Simulation summary

rev-vdW-DF2 run on AlF2(ads) on Pt(111) finished: d_min(Al–Pt), adsorbate Al to surface Pt = 2.50 angstrom, d(Al–F) in the adsorbate = 1.67 angstrom